First-principles data

| Compound | System | Theory | Remark | Result |
|---|---|---|---|---|
| diamond cubic elemental silicon | Nb_Si center, q = +1, with off-site relaxation of the niobium atom | DFT (PBEsol) | from a small supercell, whose images affect the defect strongly | niobium–silicon separation (3 closest Si atoms neighbouring Nb or its initial position) 2.45 Å; spring constant for stretching between niobium and each of the 3 closest silicon atoms adjacent to it or to its initial position 9.8 eV/Å²; Nb–Si distance (4th nearest Si among the neighbors of Nb and of its original site) 2.76 Å; k_stretch(Nb–Si) for the 4th closest Si to Nb among those adjacent to it or to its initial site 2.6 eV/Å²; d(Nb–Si) for the 5th–7th nearest Si atoms among those neighbouring Nb or its original site 3.05 Å; Nb–Si bond-stretching force constant (5th to 7th closest Si atoms among the neighbours of Nb and of its original site) 0.8 eV/Å² |
| zinc-blende GeSi | Nb_Ge center, ordered structure, charge state -1, 2 unpaired electrons | DFT (PBEsol) | from a small supercell, whose images affect the defect strongly | Nb–Si distance to the 4 nearest Si neighbors 2.48 Å; spring constant along the Nb–Si axis for each of the 4 nearest Si atoms 9.4 eV/Å² |